First-principles data

- Na2TeO3 in P21/c, #14: r2SCAN+rVV10 density ρ 4.36 g/cm3, cohesive energy (E_coh) 3.88 eV/atom
- ThOsBe in Imma, #74: r2SCAN+rVV10 density ρ 13.92 g/cm3, cohesive energy (E_coh) 6.40 eV/atom, electronic density of states at the Fermi level N(EF) 0.531 per eV per atom
- TlCuHfS3 in Cmcm, #63: r2SCAN+rVV10 density ρ 7.18 g/cm3, decomposition energy ΔEd (compound minus competing phases) -74 meV atom⁻¹, cohesive energy (E_coh) 4.90 eV/atom
- Cs2UO4 in I4/mmm: r2SCAN+rVV10 density ρ 6.65 g/cm3, decomposition energy ΔEd (compound minus competing phases) -110 meV atom⁻¹, cohesive energy (E_coh) 5.59 eV/atom; vs measured: density = 6.57 g/cm³ (ceramic, 298 K, theoretical density from X-ray lattice parameters, hot-pressed sample, powder XRD)
- Hg3GeSeS4 in P1, #1: r2SCAN density ρ 6.36 g/cm3, decomposition energy ΔEd (compound minus competing phases) 23 meV atom⁻¹, cohesive energy (E_coh) 2.46 eV/atom
- NaPS3 in R3c, #161: r2SCAN+rVV10 density ρ 2.00 g/cm3, decomposition energy ΔEd (compound minus competing phases) 76 meV atom⁻¹, cohesive energy (E_coh) 3.40 eV/atom
- HoTl4In5 in Cmmm, #65: r2SCAN density ρ 9.39 g/cm3, decomposition energy ΔEd (compound minus competing phases) 36 meV atom⁻¹, electronic density of states at the Fermi level N(EF) 0.37 per eV per atom
- LiCaVO4 in Cmcm, #63: r2SCAN density ρ 3.02 g/cm3, decomposition energy ΔEd (compound minus competing phases) 2 meV atom⁻¹, cohesive energy (E_coh) 5.69 eV/atom
- antifluorite Na2O: r2SCAN density ρ 2.48 g/cm3, decomposition energy ΔEd (compound minus competing phases) -383 meV atom⁻¹, cohesive energy (E_coh) 3.02 eV/atom; vs measured: density = 2.395 g/cm³, cohesive energy = 210.8 kcal/mol (antifluorite)
- CdGaAlTe4 in I-4, #82: r2SCAN density ρ 5.23 g/cm3, decomposition energy ΔEd (compound minus competing phases) 19 meV atom⁻¹, cohesive energy (E_coh) 2.88 eV/atom
- LaOsGe3 in I4mm, #107: r2SCAN density ρ 9.00 g/cm3, decomposition energy ΔEd (compound minus competing phases) -68 meV atom⁻¹, cohesive energy (E_coh) 5.30 eV/atom, electronic density of states at the Fermi level N(EF) 0.38 per eV per atom
- BaTeO3 in P21/m, #11: r2SCAN density ρ 5.54 g/cm3, decomposition energy ΔEd (compound minus competing phases) -31 meV atom⁻¹, cohesive energy (E_coh) 4.66 eV/atom
- RbCu3Br4 in R32: r2SCAN+rVV10 density ρ 4.85 g/cm3, cohesive energy (E_coh) 3.14 eV/atom
- half-Heusler MgPtSb: r2SCAN+rVV10 density ρ 9.19 g/cm3, decomposition energy ΔEd (compound minus competing phases) -92 meV atom⁻¹, cohesive energy (E_coh) 4.34 eV/atom, electronic density of states at the Fermi level N(EF) 0.40 per eV per atom
- Li2ZnGeO4 in Pmn21, #31: r2SCAN+rVV10 density ρ 4.24 g/cm3, decomposition energy ΔEd (compound minus competing phases) -20 meV atom⁻¹, cohesive energy (E_coh) 4.62 eV/atom
- TeF4 in P212121, #19: r2SCAN density ρ 4.34 g/cm3, decomposition energy ΔEd (compound minus competing phases) -191 meV atom⁻¹, cohesive energy (E_coh) 3.39 eV/atom; vs measured: density = 4.22 g/cm³ (orthorhombic, single crystal, pycnometry)